| formula | symmetry | case | functional | remark | result |
|---|---|---|---|---|---|
| BaMgS₂ | Pmmn | (010) facet, 12.5 Å film | r2SCAN+D4+SOC | - | ionization energy 4.79 eV |
| Cu₂FeGeSe₄ | Fmm2 | Bi substitutional on Ge (Bi_Ge), 1 in 4 | SevenNet-l3i5 (machine-learned potential) | - | substitution energy E_sub 0.38 eV |
| BaCaCdSb2 | Cmc21 | neutral Sb-on-Cd antisite, 30-atom cell | BLYP | doubtful: the moment doesn't fit the electron count, so bands are partly filled on this k-mesh | total spin magnetic moment of the cell 0.667 μB; maximum atom-resolved spin moment 0.187 μB |
| MoSSe | Pmma | sheet, 1 layer | r2SCAN+D3(BJ) | - | enthalpy of formation -0.82 eV per atom |